DFT results

Task: estimate the r²SCAN+rVV10 result for anatase TiO2 ((001) film at +1% biaxial strain, space group I41/amd) (remark: not checked against measurements).
Answer: O contribution to the valence band maximum 0.97 and fraction of Ti character at the bottom of the conduction band 0.98

Q: What does r²SCAN+rVV10 give for a rutile TiO2 supercell (8 formula units) containing 1 oxygen vacancy and 2 Nd substituting for Ti (most favorable arrangement found, P1 symmetry, no external stress) (remark: not checked against measurements; the rutile cell is partly reconstructed; 4f levels left out)?
A: The O contribution to the valence band maximum is 0.97, the fraction of Ti character at the bottom of the conduction band is 0.89 and the fraction of O character at the bottom of the conduction band is 0.10.

Task: estimate the r²SCAN+rVV10 result for Al-substituted rutile TiO2 with interstitial hydrogen (8-f.u. supercell, 1 Al_Ti, 1 H_i) (lowest-energy configuration found, (110) film coherently strained to RuO2, space group P1) (remark: not checked against measurements).
Answer: O contribution to the valence band maximum 0.99, fraction of Ti character at the bottom of the conduction band 0.94 and fraction of O character at the bottom of the conduction band 0.06

Task: estimate the r²SCAN+rVV10 result for rutile-phase TiO2 containing 4 In and 4 Ta in place of Ti atoms per 8 formula units (lowest-energy configuration found, relaxed to zero stress, space group P-421m) (remark: not checked against measurements).
Answer: O contribution to the valence band maximum 1, fraction of Ta character at the bottom of the conduction band 0.67 and fraction of In character at the bottom of the conduction band 0.29

Task: estimate the r²SCAN+rVV10 result for Ruddlesden-Popper Sr4Ti3O10 with 2 Sr replaced by La and 2 Ti replaced by Al per 2 formula units (most favorable arrangement found, C2 symmetry, no external stress) (remark: not checked against measurements).
Answer: O contribution to the valence band maximum 0.97 and fraction of Ti character at the bottom of the conduction band 0.95

Task: estimate the r²SCAN+rVV10 result for perovskite SrTiO3 with 1 In and 1 Ta both substituting for Ti per 4 formula units (most favorable arrangement found, P1 symmetry, no external stress) (remark: not checked against measurements).
Answer: O contribution to the valence band maximum 0.98, fraction of Ti character at the bottom of the conduction band 0.90 and fraction of O character at the bottom of the conduction band 0.08

Task: estimate the r²SCAN+rVV10 result for perovskite CaTiO3 with 1 Y for Ti and 1 Nb for Ti in 8 formula units (lowest arrangement found, stress-free, space group P1) (remark: not checked against measurements).
Answer: O contribution to the valence band maximum 0.89, Y contribution to the valence band maximum 0.06, fraction of Ti character at the bottom of the conduction band 0.77, fraction of Nb character at the bottom of the conduction band 0.16 and fraction of O character at the bottom of the conduction band 0.05

Task: estimate the r²SCAN+rVV10 result for perovskite-phase KNbO3 ((001) film at +2% biaxial strain, space group Amm2) (remark: not checked against measurements).
Answer: O contribution to the valence band maximum 1, fraction of Nb character at the bottom of the conduction band 0.85 and fraction of O character at the bottom of the conduction band 0.13

Task: estimate the r²SCAN+rVV10 result for a rutile TiO2 supercell (16 formula units) containing 1 oxygen vacancy and 2 Al substituting for Ti (lowest-energy configuration found, (101) film coherently strained to RuO2, space group P1) (remark: not checked against measurements; the rutile cell can't hold a distortion that may lower it; for one orientation of the dopants).
Answer: O contribution to the valence band maximum 0.98, fraction of Ti character at the bottom of the conduction band 0.95 and fraction of O character at the bottom of the conduction band 0.05

Q: What does r²SCAN+rVV10 give for rutile-structured TiO2 with La-for-Ti and Cl-for-O substitutions (1 and 1, respectively, per 8-f.u. supercell) (lowest-energy config. found, stress = 0, s.g. Imm2) (remark: not checked against measurements)?
A: The O contribution to the valence band maximum is 0.97, the fraction of Ti character at the bottom of the conduction band is 0.93 and the fraction of O character at the bottom of the conduction band is 0.06.

Task: estimate the r²SCAN+rVV10 result for perovskite SrHfO3 with 1 Sc for Hf and 1 Ta for Hf in 8 formula units (lowest arrangement found, stress-free, space group P-1) (remark: not checked against measurements).
Answer: O contribution to the valence band maximum 0.94, fraction of Ta character at the bottom of the conduction band 0.49, fraction of Hf character at the bottom of the conduction band 0.36 and fraction of O character at the bottom of the conduction band 0.10

Q: What does r²SCAN+rVV10 give for Gd-doped anatase TiO2 with 2 Gd substituting for Ti and 1 oxygen vacancy per 8 formula units (most favorable arrangement found, P1 symmetry, no external stress) (remark: not checked against measurements; the anatase cell is probably only metastable; the anatase cell is partly reconstructed; 4f levels left out)?
A: The O contribution to the valence band maximum is 0.91, the Gd contribution to the valence band maximum is 0.05, the fraction of Ti character at the bottom of the conduction band is 0.93 and the fraction of O character at the bottom of the conduction band is 0.07.

Task: estimate the r²SCAN+rVV10 result for Y/F co-doped SrTiO3 perovskite (1 Y replacing Ti and 1 F replacing O per 8 f.u.) (most favorable arrangement found, P1 symmetry, no external stress) (remark: not checked against measurements).
Answer: O contribution to the valence band maximum 0.96, fraction of Ti character at the bottom of the conduction band 0.90 and fraction of O character at the bottom of the conduction band 0.07

Task: estimate the r²SCAN+rVV10 result for the RP-type layered perovskite Ca4Ti3O10 (space group P21/c, zero stress) (remark: not checked against measurements; the Ruddlesden-Popper cell can't hold tilts that may lower it).
Answer: O contribution to the valence band maximum 0.96 and fraction of Ti character at the bottom of the conduction band 0.94

Q: What does r²SCAN+rVV10 give for an anatase TiO2 supercell of 8 formula units with 1 Ti replaced by Ca and 2 H added interstitially (most favorable arrangement found, P1 symmetry, no external stress) (remark: not checked against measurements)?
A: The O contribution to the valence band maximum is 0.97 and the fraction of Ti character at the bottom of the conduction band is 0.97.

Q: What does r²SCAN+rVV10 give for rutile TiO2 ((101) film strained 25% of the way to the lattice of SnO2, space group P1) (remark: not checked against measurements; its symmetry isn't settled)?
A: The O contribution to the valence band maximum is 0.96 and the fraction of Ti character at the bottom of the conduction band is 0.96.

Q: What does r²SCAN+rVV10 give for a rutile-type TiO2–SnO2 superlattice with (100) interfaces (2 and 1 cation planes in turn, stress-free, space group Pnn2) (remark: not checked against measurements; the rutile cell can't hold a distortion that may lower it)?
A: The O contribution to the valence band maximum is 0.99, the fraction of Ti character at the bottom of the conduction band is 0.85, the fraction of O character at the bottom of the conduction band is 0.09 and the fraction of Sn character at the bottom of the conduction band is 0.06.

Task: estimate the r²SCAN+rVV10 result for perovskite-phase BaSnO3 (stress-free, space group Pm-3m) (remark: not checked against measurements).
Answer: O contribution to the valence band maximum 0.99, fraction of Sn character at the bottom of the conduction band 0.70 and fraction of O character at the bottom of the conduction band 0.29

Q: What does r²SCAN+rVV10 give for Ruddlesden-Popper Sr3Ti2O7 with 4 Ba for Sr in 2 formula units (lowest arrangement found, stress-free, space group Fmm2) (remark: not checked against measurements)?
A: The O contribution to the valence band maximum is 0.97, the fraction of Ti character at the bottom of the conduction band is 0.93 and the fraction of O character at the bottom of the conduction band is 0.05.

Q: What does r²SCAN+rVV10 give for perovskite SrTiO3 with 1 Ga and 1 Nb both substituting for Ti per 8 formula units (most favorable arrangement found, P1 symmetry, no external stress) (remark: not checked against measurements)?
A: The O contribution to the valence band maximum is 0.97, the fraction of Ti character at the bottom of the conduction band is 0.78, the fraction of Nb character at the bottom of the conduction band is 0.15 and the fraction of O character at the bottom of the conduction band is 0.05.

Q: What does r²SCAN+rVV10 give for the rutile phase of TiO2 (I-4 film, (001) orientation, in-plane lattice interpolated 25% from unstrained toward WO2) (remark: not checked against measurements; its symmetry isn't settled)?
A: The O contribution to the valence band maximum is 0.95, the Ti contribution to the valence band maximum is 0.05 and the fraction of Ti character at the bottom of the conduction band is 0.96.

Task: estimate the r²SCAN+rVV10 result for Al-substituted rutile TiO2 with interstitial hydrogen (8-f.u. supercell, 1 Al_Ti, 1 H_i) (lowest-energy configuration found, (110) film coherently strained to IrO2, space group P1) (remark: not checked against measurements).
Answer: O contribution to the valence band maximum 0.99, fraction of Ti character at the bottom of the conduction band 0.95 and fraction of O character at the bottom of the conduction band 0.05

Q: What does r²SCAN+rVV10 give for the RP-type layered perovskite Sr3Ti2O7 ((001) film clamped to the lattice of SrMoO3, space group Fmm2) (remark: not checked against measurements; functionals give different space groups)?
A: The O contribution to the valence band maximum is 0.98, the fraction of Ti character at the bottom of the conduction band is 0.91 and the fraction of O character at the bottom of the conduction band is 0.05.

Task: estimate the r²SCAN+rVV10 result for the RP-type layered perovskite Ca4Hf3O10 (space group P21/c, zero stress) (remark: not checked against measurements; the Ruddlesden-Popper cell can't hold tilts that may lower it).
Answer: O contribution to the valence band maximum 0.94, fraction of Hf character at the bottom of the conduction band 0.78, fraction of Ca character at the bottom of the conduction band 0.15 and fraction of O character at the bottom of the conduction band 0.07